{"compound": "SmLiS2", "space_group": "R-3m", "method": "DD-RSH-CAM", "remark": "4f levels left out", "calculated excess of the least direct gap over the band gap by DD-RSH-CAM [eV]": 1.01}
{"compound": "RbGeH3", "space_group": "P21/m", "method": "DD-RSH-CAM with spin-orbit coupling", "calculated excess of the least direct gap over the band gap by DD-RSH-CAM [eV]": 0.18}
{"compound": "InTlBr2", "space_group": "Pmma", "method": "DD-RSH-CAM with spin-orbit coupling", "calculated excess of the least direct gap over the band gap by DD-RSH-CAM [eV]": 0.19}
{"compound": "InSiHS", "space_group": "P21/m", "method": "DD-RSH-CAM with spin-orbit coupling", "calculated excess of the least direct gap over the band gap by DD-RSH-CAM [eV]": 0.28}